DFT results

Rh₂Zn(001) surface (space group I4/mmm), 5.5 Å thin film
functional: PBEsol
density of states within about 0.2 eV of the Fermi energy: 2.365 states/eV per atom

YTeBr (space group Pmmn)
functional: LDA
remark: doubtful
harmonic mean of the directional hole effective masses: 0.449 m_e